Formula	Space group	System	Theory	Remark	Result
VSnS4	P2/m	(100)-plane biaxial strain: +1.5%, cell clamped out of plane	PBE+D3(BJ)	not the ground state	density of states N(E) averaged over approximately EF ± 0.4 eV 0.537 states/eV per atom; maximum local spin moment 0.808 Bohr magnetons; strain energy 4.625 meV/atom; direction-averaged in-plane stress σip (positive for tension) 2.368 GPa
TaNbN2	Imm2	-	LDA	-	density of states N(E) averaged over approximately EF ± 0.4 eV 0.097 states/eV per atom
Co4Cu3Al7	P3m1	-	PBEsol	-	density of states N(E) averaged over approximately EF ± 0.4 eV 0.657 states/eV per atom; spin polarisation in the vicinity of the Fermi level -30.35 %; maximum local spin moment 1.073 Bohr magnetons
Si7C4Ge3	Imm2	(001)-plane biaxial strain: -3.6%, cell clamped out of plane	PBEsol	-	density of states N(E) averaged over approximately EF ± 0.4 eV 0.163 states/eV per atom; direction-averaged in-plane stress σip (positive for tension) -13.31 GPa
PbRe2O6	R-3m	+1.2% uniaxial deformation along [0001]	PBE	-	density of states N(E) averaged over approximately EF ± 0.4 eV 0.411 states/eV per atom; uniaxial stress σ (positive in tension) 4.548 GPa
Ti5S8	C2/m	(001)-plane biaxial strain: +2.4%	revPBE	-	density of states N(E) averaged over approximately EF ± 0.4 eV 0.630 states/eV per atom
VSnTe4	P-3m1	-	PBE	-	density of states N(E) averaged over approximately EF ± 0.4 eV 0.918 states/eV per atom; maximum local spin moment 0.000 Bohr magnetons
Y2Sc2AlInP6	P2/m	-	PBEsol	-	density of states N(E) averaged over approximately EF ± 0.4 eV 0.200 states/eV per atom